Calculated properties

[HISS] CuInS2 in Pna21, (010) surface, 3.9 Å film: ionization energy = 6.26 eV; vs measured: CuInS2 (I-42d): ionisation energy 5.05 eV